formula	symmetry	case	theory	result
Zn₆TaTi₂	P6/mmm, #191	-	r2SCAN meta-GGA	average spin moment per Ti atom including induced moments 0.52 μB
CaTm2S4	Pnma	-	r2SCAN meta-GGA	average volume of calcium atoms by Bader partitioning 13.5 Å³; average volume of thulium atoms by Bader partitioning 14.4 Å³; average volume of sulfur atoms by Bader partitioning 29.5 Å³
Cs2ZrAg2Po4	C222	-	r2SCAN+rVV10	b-axis hole mass mh,b 0.39 m₀; mh* along c 0.86 m₀; effective mass of holes in the a direction 1.1 m₀
PdIr₃Ba₂Sb₄	P4̄m2, #115	193Ir nuclear gamma resonance (NGR) spectrum	r2SCAN meta-GGA	site-averaged isomer shift δIS (rel. to Ir metal) -0.33 mm/s
Ga₃RuLa	Pm3̄m, #221	-	r2SCAN meta-GGA	mean Bader charge on lanthanum atoms 1.31 e; mean Bader charge on ruthenium atoms -1.11 e; mean Bader charge on gallium atoms -0.07 e
Re₂Sm₃O₉	P1̄, #2	-	r2SCAN meta-GGA	mean Bader charge on samarium atoms 2.26 e; mean Bader charge on rhenium atoms 2.19 e; mean Bader charge on oxygen atoms -1.24 e
Ti3NbMn	C2/m	-	r2SCAN meta-GGA	wavelength of the dip in R(λ) 400 nm; reflectivity at the dip 56 %
CaRh3GaSn	P-6m2	-	r2SCAN meta-GGA	Rh 4d PDOS per atom integrated over occupied states 8.5; occupied Rh 4d band center relative to the Fermi level -2.12 eV; Ga 4s PDOS per atom integrated over occupied states 1.2; occupied Ga 4s band center relative to the Fermi level -6.81 eV; Ga 4p PDOS per atom integrated over occupied states 2.2; occupied Ga 4p band center relative to the Fermi level -3.15 eV